| compound | symmetry | system | theory | result | experiment |
|---|---|---|---|---|---|
| Cd4Mg5P20PdSi10 | I-4 | neutral Mg monovacancy (V_Mg) | r2SCAN meta-GGA | change in net spin moment caused by a single vacancy 1.25 μ_B | - |
| Br18Cs6NaPb5 | P-1 | (012)-oriented surface | r2SCAN+rVV10 | specific surface energy 0.25 J/m2 | - |
| ZnS (zinc monosulfide) | P6422 | - | GGA-PBEsol | formation energy per atom -0.66 eV atom⁻¹ | ZnS (sphalerite, F-43m): formation enthalpy -202.9 kJ/mol (298 K) |
| TlTaF8 | P-1 | - | HSE06 hybrid DFT | calculated band gap 5.27 eV | - |
| Sn2Mo3O8 | R3m | - | the study of doping limits (r2SCAN+rVV10, against HSE06's band edges) | p-type pinning level E_pin − E_VBM 0.39 eV; n-type pinning energy below the CBM -0.24 eV | - |
| HfTiO4 | C2/c | - | HSE06 hybrid DFT | calculated Eg (direct) 4.90 eV | - |
| Sc2Ti3B2C4 | P63/mmc | (10-17) surface | r2SCAN meta-GGA | specific surface energy 2.62 J/m2 | - |
| CuGaNi2Zn2 | P4/mmm | - | r2SCAN meta-GGA | formation energy per atom -0.25 eV atom⁻¹ | - |
| Cs4MgCd5Te2S6 | P21 | - | HSE06 hybrid DFT | calculated band gap 2.98 eV | - |
| Cu2HfMgO4 | P2/m | - | r2SCAN meta-GGA | density ρ 6.58 g/cc; formation energy ΔEcp relative to the most competing phases 62 meV atom⁻¹; cohesive energy 5.71 eV atom⁻¹ | - |
| Na3O6SbSr2 | Fddd | (010)-oriented surface | r2SCAN meta-GGA | specific surface energy 0.62 J/m2 | - |
| AlC3Ti2W2 | P63/mmc | - | GGA-PBEsol | magnetic moment 0.00 Bohr magnetons per atom | - |
| omega-hafnium metal | - | - | r2SCAN meta-GGA | K0 112 GPa | Hf (hexagonal, P63/mmc): bulk modulus 110 GPa |
| Na8Mg2In4SnGeTeSe4S11 | P1 | - | HSE06 hybrid DFT | calculated Eg (direct) 2.78 eV; calculated energy gap including spin-orbit interaction 2.70 eV | - |
| Bi6F22Ti | P-1 | - | r2SCAN meta-GGA | G 22 GPa; Young's modulus 56 GPa | - |
| CsIn11Ni9Rb | R3m | - | r2SCAN+rVV10 | mean atomic volume 20.9 Å^3/atom | - |